With r2SCANh, we obtain for magnesium metasilicate [C2/m, No. 12] a calculated band gap of 6.41 eV. As measured, MgSiO3 (enstatite, Pbca) has a band gap of 8.8 eV (300 K, normal-incidence specular reflectance).